r2SCAN gives In3AlSb2As2 (P3m1) a bulk modulus of 52 GPa.
SevenNet-l3i5 (machine-learned potential) gives Ti2Co3Ga (R-3m) a volume of 12.9 Å³ per atom.
PBEsol predicts that CoRuNiSi6 (P3m1) has a volume of 13.4 Å³ per atom.
SCAN+rVV10 gives Tl2NbO3F (I4mm) (-0.5% axial strain in the [100] direction) a hole mass (harmonic mean over directions) of 1.676 m_e.
HSE06+D3 gives C6H8O5 (P2/c) (under 1 GPa pressure) a longest distance from C to its first shell of neighbours of 1.389 Å and a change in volume of -4.610 %.
HSE06 gives Ta2NbMo3 (R-3m) (fixed Hf2NbMo3 cell) a bulk modulus of 188 GPa.
r2SCAN gives InAl7N2P6 (Pmm2) (+1.2% axial strain in the [010] direction) a longest distance from Al to its first shell of neighbours of 2.405 Å and a mean transverse strain of -0.345 %.
LDA gives Zn2SiO4 (I-42d) a calculated smallest direct gap of 2.815 eV. Experimentally, Zn2SiO4 (willemite, R-3) has a band gap of 5.4 eV.
EAM (force field) predicts that Ag5Al7 (Amm2) (remark: doubtful: it relaxed to a cell whose proportions differ from the given one's by over 8%) has a bulk modulus of 102 GPa.
r2SCAN gives Na3Ag3As2 (R-3m) a formation energy of -0.36 eV per atom.
PBEsol gives SiO2 (Ama2) a hole mass (harmonic mean over directions) of 4.973 m_e.
WC gives NaLuTe2 (R-3m) a mean electron effective mass of 0.43 electron masses.
LDA predicts that In5AlN3Sb3 (P3m1) has a calculated band gap of 0.00 eV.
LDA predicts that ordered ZrSe1.6Te0.4 (P3m1) (-3% isotropic strain within the (0001) plane) has a density of states within about 0.4 eV of the Fermi level of 0.246 states/eV per atom.
r2SCAN gives Ta3MnO8 (Cm) (remark: not the ground state) a formation energy of -2.81 eV per atom.
r2SCAN predicts that Y2Cr2Si3 (C2/m) has a mean distance from the Si site to its first shell of neighbours of 2.464 Å.